DFT results

| compound | symmetry | case | method | remark | result |
|---|---|---|---|---|---|
| CF₂Sc₂ | R3̄m | free-standing 2D crystal, 3 layers | rev-vdW-DF2 | - | ionisation energy 5.18 eV |
| Pt₅Ag intermetallic | Cmmm | (010) surface plane, 11.8 Å film | HSE06 | - | theoretical band gap E_g 0.00 eV |
| trigonal potassium germanium fluoride | - | neutral fluorine vacancy defect (v_F), 27-atom cell, from the pure elements | PBEsol | - | formation energy 4.93 eV |
| YNi₂In intermetallic | R3̄m | (112̄0) surface plane, 8.8 Å film | r2SCAN | - | work function φ 4.06 eV |
| Sc₂Pd₃Al intermetallic | P3̄m1 | (101̄0) surface plane, 11.7 Å film | r2SCAN-L | - | near-Fermi-level density of states (DOS, window half-width ≈ 0.2 eV) 0.654 states/eV per atom |
| ZrAuIn intermetallic | F4̄3m | (110) surface plane, 6.8 Å film | r2SCAN | - | work function φ 4.17 eV |
| CoPt₇ intermetallic | Fm3̄m | - | PBEsol | - | Debye temperature from elastic wave velocities 291.7 K |
| CGe₂Si₂ | Imm2 | boron substitutional on silicon (B_Si) (site 1 of 4), 1 in 20 | GFN1-xTB (tight binding) | - | near-Fermi-level density of states (DOS, window half-width ≈ 0.4 eV) 0.139 states/eV per atom |
| L12 TiPd3 | Pm-3m | - | HSE12s | - | near-Fermi-level density of states (DOS, window half-width ≈ 0.4 eV) 0.521 states/eV per atom |
| cubic BaZrO3 | Pm-3m | Gd substituting for Ba, 25% Gd | r2SCAN | doubtful | total spin magnetic moment of the cell 6.692 μB; largest atomic spin magnetic moment 6.831 μB |
| Fe₂Pd₈Au intermetallic | C2/m | (100) surface plane, 13.2 Å film | r2SCAN | - | surface energy 1.91 J/m2 |
| CuIn₆Bi intermetallic | P4/mmm | - | PBEsol | - | average volume per atom 24.2 A^3/atom |
| Mg₅Pt₆In intermetallic | Immm | - | SevenNet-l3i5 (machine-learned potential) | - | modulus of rigidity (Hill average) 43.10 GPa; aggregate Young's modulus Y (VRH) 117.0 GPa; VRH Poisson's ratio 0.357; v_L (polycrystal) 4.016 km/s; shear sound speed (polycrystalline) 1.895 km/s; Debye temperature from elastic wave velocities 250.8 K |
| C₅NbSi₂Ti₂ | P3m1 | germanium substitutional on carbon (Ge_C) (next to 3 Si and 1 Ti), 1 in 15 | r2SCAN | - | near-Fermi-level density of states (DOS, window half-width ≈ 0.4 eV) 0.298 states/eV per atom |
| Pb₃S₂Se₄Sn₃(101̄0) surface | P3̄m1 | 7.3 Å film | HSE06 | - | theoretical lowest direct band-gap energy E_dir 1.246 eV |
| copper chromium selenide (Cu₂CrSe₄) | P4̄2m | free-standing 2D crystal, 1 layer | rev-vdW-DF2 | - | ionisation energy 5.05 eV |